DFT results

With DFT-r2SCAN, we obtain for GeVZn2 in No. 123 an electronic density of states near the Fermi level (within about 0.2 eV) of 0.448 states/eV per atom, an avg. Fermi velocity vF of 4.845 10⁵ m/s, a spin polarization near EF of 32.81 % and a highest spin moment of any atom of 1.629 Bohr magnetons.
Calculations on AlGaNAs in P-6m2 with PBE+D3(BJ) (remark: doubtful) yield an electronic density of states near the Fermi level (within about 0.2 eV) of 0.030 states/eV per atom.
With DFT (LDA), we obtain for a two-dimensional structure of MoTe2 (uniaxial ΔL/L0 = +2% along the in-plane direction orthogonal to a shortest lattice vector) (remark: doubtful) an electronic density of states near the Fermi level (within about 0.2 eV) of 0.256 states/eV per atom.
With r2SCAN+rVV10, we obtain for CuO6Sr2Te in No. 225 (remark: doubtful: a missing or small moment may come from starting with too little spin, or none) an electronic density of states near the Fermi level (within about 0.2 eV) of 0.315 states/eV per atom.
Calculations on rock-salt CTi in No. 225 with DFT-PBEsol yield an electronic density of states near the Fermi level (within about 0.2 eV) of 0.151 states/eV per atom, an avg. Fermi velocity vF of 5.560 10⁵ m/s, a Drude ħω_p (rms average over x, y and z) of 3.600 eV and a direction-averaged ρλ of 23.42 10⁻¹⁶ Ω m².
Calculations on HfO4W in No. 123 (+1.5% strain along [001], no Poisson relaxation) with WC yield an electronic density of states near the Fermi level (within about 0.2 eV) of 0.769 states/eV per atom.
With DFT-PBEsol, we obtain for TaGeSi in I4mm (+0.75% biaxial strain in the (001) plane) an electronic density of states near the Fermi level (within about 0.2 eV) of 0.290 states/eV per atom and an avg. Fermi velocity vF of 7.519 10⁵ m/s.
With DFT-PBE, we obtain for Se4SnTa in No. 164 (fixed VSnSe4 cell) an electronic density of states near the Fermi level (within about 0.2 eV) of 0.336 states/eV per atom.